Calculated properties

compound	case	functional	average length of the stretching bonds [Å]
OH-terminated α-cristobalite SiO2(101) with 4.9 single Si-OH groups per nm²	band of the Si-O stretch of OH bonded to Si (mixed with the motion of the slab's own bonds; one mode per cell) at the reacting site before the step O-HfCl3* + H2Se → O-HfCl2(SeH)* + HCl (earlier: HfCl4 binds at O-H and loses Cl as HCl), slab model with a cell area of 1.6 nm²	DFT-PBEsol	1.628